Computed values

Calculations on the vacancy–La complex (Vac$_\text{O}$–La$_\text{Hf}$) in ferroelectric orthorhombic hafnium oxide (charge 0, spin 1/2, on the O site with 3 Hf at a mean 2.10 Å, about C1 symmetry, nucleus: Hf with 6 O at 2.03 to 2.21 Å, 3.57 Å from the atom with the most spin) with DD-PBE0 on HSE06 geometries (remark: hardly checked against measurements for such a metal; the electron may be partly the host's own; the orbital term is left out, and may be large; the isotropic part lacks core polarization) yield an A$_{iso}$(¹⁷⁷Hf) of 72.4 MHz and a dipolar ¹⁷⁷Hf hyperfine coupling constant T (A∥ = a$_{iso}$ + 2T) of 9.67 MHz. Calculations on the Y–Ti complex (Y$_\text{Zr}$–Ti$_\text{Hf}$) in HZO in #7 (polar orthorhombic phase, Hf and Zr in alternate (001) planes, charge 0, spin 1/2, about C1 symmetry, nucleus: Hf with 7 O at 2.09 to 2.25 Å, 2.11 Å from the atom with the most spin) with r²SCAN on HSE06 geometries (remark: hardly checked against measurements for such a metal; a lower, rearranged state exists; the isotropic part lacks core polarization) yield an A$_{iso}$(¹⁷⁷Hf) of -14.8 MHz and a dipolar ¹⁷⁷Hf hyperfine coupling constant T (A∥ = a$_{iso}$ + 2T) of -0.33 MHz.